Pb4P2IBr in P2/m | PET-MAD-S 1.6 (machine-learned potential) | G_Hill: 17.29 GPa | Hill-averaged Young's modulus: 45.02 GPa | polycrystalline Poisson's ratio ν (Hill average): 0.302 | longitudinal acoustic velocity (polycrystalline average): 2.866 km/s | isotropic aggregate VS: 1.527 km/s | θD from elastic constants: 162.2 K
TaSn2Se4Te2 in C2/m, #12, ε_biax = +1% in the (001) plane, all other strains zero | DFT-LDA | density of electronic states g(E) within roughly 0.2 eV on either side of the Fermi level: 0.449 states/eV per atom | strain energy per atom: 1.610 meV per atom | average in-plane normal stress (+ tensile, − compressive): 0.906 GPa
NiPt4Co in P4/mmm, #123, uniaxial [100] strain of +2.25% | DFT (PBEsol) | density of electronic states g(E) within roughly 0.2 eV on either side of the Fermi level: 1.239 states/eV per atom | spin polarization ratio near the Fermi energy: -44.18 % | largest on-site spin moment: 2.008 μ_B | strain energy per atom: 6.764 meV per atom | uniaxial normal stress (compression negative): 6.459 GPa
AuIn2ScO6 in P-1, #2 | r²SCAN0+SOC | calculated direct band gap: 4.640 eV
Pd2MnO6 in P-31m, #162 | B3LYP | largest on-site spin moment: 2.748 μ_B
Ga2Al2P3Bi in P3m1 | r²SCAN+SOC (remark: doubtful: it includes the strain energy of another functional's geometry) | formation energy: -0.4 eV per atom
Cs5H4F in R-3m, #166 | SevenNet-l3i5 (machine-learned potential) (remark: without LO-TO splitting) | top zone-centre optical mode: 551 cm⁻¹
Zn2PdBa in R-3m, #166 | optB88-vdW | density of electronic states g(E) within roughly 0.2 eV on either side of the Fermi level: 0.599 states/eV per atom | average vF: 5.010 10⁵ m/s | G_Hill: 20.46 GPa | Hill-averaged Young's modulus: 54.82 GPa | elastic stiffness c11: 104.6 GPa | elastic stiffness c12: 50.22 GPa